Task: estimate the PET-OMat-S (machine-learned potential) result for the (110) facet of Pb3SnS2Se2 (P4/mmm) (14.9 Å thick film).
Answer: γ_surf 0.17 J m-2

Task: estimate the PET-OMAD-S (machine-learned potential) result for ordered Hg0.4Zn0.6Te (R3m).
Answer: bulk modulus 45 GPa

Task: estimate the DFT (PBEsol) result for the (010) facet of Fe5Zn (Cmmm) (11.8 Å thick film).
Answer: N(E) within ~0.2 eV of EF 1.011 states/eV per atom, spin polarisation of the electronic states near the Fermi level -22.78 % and largest atomic spin magnetic moment 2.589 Bohr magnetons

Task: estimate the HSE06 hybrid DFT result for the (10-10) facet of LaC8 (P6/mmm) (8.6 Å thick film).
Answer: N(E) within ~0.2 eV of EF 0.242 states/eV per atom